Computed values

Calculations on langasite-type Ba<sub>3</sub>Ga<sub>3</sub>NbSi<sub>2</sub>O<sub>14</sub> with HSE yield an optical dielectric constant of 3.24, a RI of 1.80, a n<sub>max</sub> − n<sub>min</sub> of 0.047, a R (below E<sub>g</sub>) of 0.082 and an optical polarizability of 33.5 Å³ per formula unit.
With r2SCAN+U and HSE06, we obtain for Ba<sub>2</sub>VO<sub>4</sub> (P2<sub>1</sub>/c, no. 14) an optical dielectric constant of 3.69, an ε<sub>ionic</sub> of 14.0, a RI of 1.92, a n<sub>max</sub> − n<sub>min</sub> of 0.053, a R (below E<sub>g</sub>) of 0.100 and an optical polarizability of 13.7 Å³ per formula unit.
Calculations on defect chalcopyrite CdIn<sub>2</sub>Te<sub>4</sub> with r2SCAN and r2SCAN+rVV10 yield an optical dielectric constant of 8.45, an ε<sub>ionic</sub> of 3.01, a RI of 2.91, a n<sub>max</sub> − n<sub>min</sub> of 0.008, a R (below E<sub>g</sub>) of 0.238 and an optical polarizability of 42.0 Å³ per formula unit.
Calculations on AlMoO<sub>3</sub> (P2<sub>1</sub>/m, no. 11) with r2SCAN+U and HSE06 yield an optical dielectric constant of 3.95, an ε<sub>ionic</sub> of 4.30, a RI of 1.99, a n<sub>max</sub> − n<sub>min</sub> of 0.281, a R (below E<sub>g</sub>) of 0.109 and an optical polarizability of 7.06 Å³ per formula unit.